[r2SCAN] Ba1 F1 Li1 S1 (P4/nmm): heat of formation = -2.8 eV atom⁻¹
[r2SCAN] matlockite-type SrBrF (P4/nmm): heat of formation = -3.4 eV atom⁻¹
[r2SCAN] Al4 Au2 Ga6 Pt3 (R-3m): heat of formation = -0.6 eV atom⁻¹
[r2SCAN+U] Cr3 O4 (P-1): heat of formation = -2.2 eV atom⁻¹; vs experiment: Cr3 O4 (phase not stated): formation enthalpy = -2.0987 eV/atom (298 K)
[r2SCAN+rVV10] Cl8 Mg5 Nb2 Se4 (P-3m1): heat of formation = -1.8 eV atom⁻¹
[r2SCAN+U] Fe3 Na4 O8 (P2₁2₁2₁): heat of formation = -1.6 eV atom⁻¹
[r2SCAN] Pb2 Pd3 S2 (C2/m): heat of formation = -0.5 eV atom⁻¹
[r2SCAN] Ag4 Al2 O10 Si3 (Pmm2): heat of formation = -2.2 eV atom⁻¹
[r2SCAN] Be1 Ca1 O4 Si1 (I-4): heat of formation = -3.1 eV atom⁻¹
[r2SCAN+rVV10] Br4 Ge1 Mg2 Te1 (P-3m1): heat of formation = -1.3 eV atom⁻¹
[r2SCAN] Pb1 Pt2 Y2 (P4/mbm): heat of formation = -1.1 eV atom⁻¹
[r2SCAN] Be2 Eu1 Si2 Yb1 (P-3m1): heat of formation = -0.5 eV atom⁻¹
[r2SCAN] LiAuF4 (P21/c): heat of formation = -1.9 eV atom⁻¹
[r2SCANh] Hg1 O6 Ra2 W1 (I4/m): heat of formation = -2.3 eV atom⁻¹
[r2SCAN+rVV10] Na2MnN2 (I-4): heat of formation = -0.2 eV atom⁻¹
[r2SCAN+rVV10] Ni3Tl (I4/mmm): heat of formation = 0.2 eV atom⁻¹
[r2SCAN+rVV10] ThGeTe (Pnma): heat of formation = -1.1 eV atom⁻¹
[r2SCAN] K3BP2 (P42/mnm): heat of formation = -0.5 eV atom⁻¹
[PBE] Cs2KAs (P63/mmc): heat of formation = -0.2 eV atom⁻¹
[r2SCAN] C3 Nb2 S1 Sc2 (P6₃/mmc): heat of formation = -1.1 eV atom⁻¹
[r2SCAN+rVV10] cubic elpasolite Cs₂KInCl₆: heat of formation = -2.1 eV atom⁻¹
[r2SCAN+U] Cr1 Mg1 Mo1 O4 (Imma): heat of formation = -2.4 eV atom⁻¹
[r2SCAN+rVV10] Cl2 F1 O1 Ru1 (Immm): heat of formation = -1.1 eV atom⁻¹
[r2SCAN] F6 Li2 Mn1 (I4₁22): heat of formation = -2.8 eV atom⁻¹